Formula	Space group	Method	Result
LaCu3Zn2	Cmcm	r²SCAN	magnitude of the Zn quadrupole coupling constant 5.37 MHz; highest zero-field quadrupole resonance frequency of the Zn nuclei 1.44 MHz
SrEuZrTiO6	F-43m	r²SCAN	magnitude of the O quadrupole coupling constant 0.495 MHz; highest zero-field quadrupole resonance frequency of the O nuclei 0.135 MHz
Au3Ga2Al	Pmmn	r²SCAN	magnitude of the Al quadrupole coupling constant 10.8 MHz; highest zero-field quadrupole resonance frequency of the Al nuclei 3.23 MHz
Cu$_{4}$PdSr$_{2}$Sb$_{3}$	P$\bar{4}$m2, No. 115	r²SCAN	magnitude of the Pd quadrupole coupling constant 117 MHz; highest zero-field quadrupole resonance frequency of the Pd nuclei 35.2 MHz
Ga$_{2}$RbCsI$_{8}$	R$\bar{3}$, No. 148	r2SCAN+rVV10	magnitude of the Rb quadrupole coupling constant 0.544 MHz; highest zero-field quadrupole resonance frequency of the Rb nuclei 0.272 MHz; main component V$_{zz}$ of the EFG tensor at Ga -1.03 ×10²¹ V/m²; EFG asymmetry parameter η at the Ga site 0.00; magnitude of the Ga quadrupole coupling constant 4.28 MHz; highest zero-field quadrupole resonance frequency of the Ga nuclei 2.14 MHz
Ga$_{2}$Ni$_{2}$Mg	P$\bar{3}$m1, No. 164	r²SCAN	magnitude of the Ga quadrupole coupling constant 40.3 MHz; highest zero-field quadrupole resonance frequency of the Ga nuclei 20.2 MHz
Au$_{2}$SrS$_{2}$	I4$_{1}$/amd, No. 141	r2SCAN+rVV10	magnitude of the S quadrupole coupling constant 14.4 MHz; highest zero-field quadrupole resonance frequency of the S nuclei 7.21 MHz
InAu$_{4}$Ca	Cmmm, No. 65	r²SCAN	magnitude of the In quadrupole coupling constant 16.6 MHz; highest zero-field quadrupole resonance frequency of the In nuclei 2.68 MHz
RuLaAs$_{2}$	I4/mmm, No. 139	r²SCAN	magnitude of the Ru quadrupole coupling constant 38.0 MHz; highest zero-field quadrupole resonance frequency of the Ru nuclei 11.4 MHz
AlMoSi	Fdd2, No. 43	r²SCAN	magnitude of the Al quadrupole coupling constant 8.01 MHz; highest zero-field quadrupole resonance frequency of the Al nuclei 2.40 MHz; main component V$_{zz}$ of the EFG tensor at Si -2.46 ×10²¹ V/m²; EFG asymmetry parameter η at the Si site 0.38
SrCaRhSi	R3m	r2SCAN+rVV10	magnitude of the Ca quadrupole coupling constant 0.154 MHz; highest zero-field quadrupole resonance frequency of the Ca nuclei 0.033 MHz; main component V$_{zz}$ of the EFG tensor at Rh 6.24 ×10²¹ V/m²; EFG asymmetry parameter η at the Rh site 0.00; main component V$_{zz}$ of the EFG tensor at Si 4.57 ×10²¹ V/m²; EFG asymmetry parameter η at the Si site 0.00
InPdBa$_{2}$	R3m, No. 160	r2SCAN+rVV10	magnitude of the In quadrupole coupling constant 237 MHz; highest zero-field quadrupole resonance frequency of the In nuclei 39.5 MHz
Sn$_{4}$Rh$_{3}$MnLa$_{2}$	P$\bar{4}$m2, No. 115	r²SCAN	magnitude of the Mn quadrupole coupling constant 4.29 MHz; highest zero-field quadrupole resonance frequency of the Mn nuclei 1.27 MHz
perovskite VScO$_{3}$	-	r2SCAN+U	magnitude of the V quadrupole coupling constant 7.09 MHz; highest zero-field quadrupole resonance frequency of the V nuclei 1.50 MHz
NiTiZr$_{4}$	P4/mcc, No. 124	r²SCAN	magnitude of the Ti quadrupole coupling constant 27.4 MHz; highest zero-field quadrupole resonance frequency of the Ti nuclei 5.87 MHz; main component V$_{zz}$ of the EFG tensor at Ni 2.44 ×10²¹ V/m²; EFG asymmetry parameter η at the Ni site 0.00; magnitude of the Ni quadrupole coupling constant 9.56 MHz; highest zero-field quadrupole resonance frequency of the Ni nuclei 4.78 MHz
KMnHfS3	Cmcm	r²SCAN	magnitude of the Mn quadrupole coupling constant 34.4 MHz; highest zero-field quadrupole resonance frequency of the Mn nuclei 10.3 MHz; main component V$_{zz}$ of the EFG tensor at Hf -4.44 ×10²¹ V/m²; EFG asymmetry parameter η at the Hf site 0.67; magnitude of the Hf quadrupole coupling constant 362 MHz; highest zero-field quadrupole resonance frequency of the Hf nuclei 73.8 MHz
Au$_{15}$Sr$_{2}$Sb$_{2}$	R$\bar{3}$m, No. 166	r²SCAN	magnitude of the Sb quadrupole coupling constant 65.8 MHz; highest zero-field quadrupole resonance frequency of the Sb nuclei 19.8 MHz
Ni$_{2}$CaGe	P6$_{3}$/mmc, No. 194	r²SCAN	magnitude of the Ni quadrupole coupling constant 13.0 MHz; highest zero-field quadrupole resonance frequency of the Ni nuclei 6.48 MHz; main component V$_{zz}$ of the EFG tensor at Ge 14.2 ×10²¹ V/m²; EFG asymmetry parameter η at the Ge site 0.00; magnitude of the Ge quadrupole coupling constant 67.1 MHz; highest zero-field quadrupole resonance frequency of the Ge nuclei 11.2 MHz
RbCeScCl6	C2/c	r2SCAN+U	magnitude of the Sc quadrupole coupling constant 17.9 MHz; highest zero-field quadrupole resonance frequency of the Sc nuclei 3.83 MHz
UCoBaS$_{3}$	Cmcm, No. 63	r²SCAN	magnitude of the Co quadrupole coupling constant 56.1 MHz; highest zero-field quadrupole resonance frequency of the Co nuclei 11.8 MHz
chromium germanium telluride	R$\bar{3}$, No. 148	r2SCAN+rVV10	magnitude of the Ge quadrupole coupling constant 27.3 MHz; highest zero-field quadrupole resonance frequency of the Ge nuclei 4.55 MHz; main component V$_{zz}$ of the EFG tensor at Te 41.4 ×10²¹ V/m²; EFG asymmetry parameter η at the Te site 0.27
Ca2PdAl7	P-4m2	r²SCAN	magnitude of the Pd quadrupole coupling constant 50.9 MHz; highest zero-field quadrupole resonance frequency of the Pd nuclei 15.3 MHz
CuAlOTe	P4/nmm	r²SCAN	magnitude of the Al quadrupole coupling constant 2.35 MHz; highest zero-field quadrupole resonance frequency of the Al nuclei 0.706 MHz; main component V$_{zz}$ of the EFG tensor at O -1.42 ×10²¹ V/m²; EFG asymmetry parameter η at the O site 0.00; magnitude of the O quadrupole coupling constant 0.877 MHz; highest zero-field quadrupole resonance frequency of the O nuclei 0.263 MHz
BiGd$_{6}$O$_{12}$	R$\bar{3}$, No. 148	r²SCAN	magnitude of the Bi quadrupole coupling constant 191 MHz; highest zero-field quadrupole resonance frequency of the Bi nuclei 31.8 MHz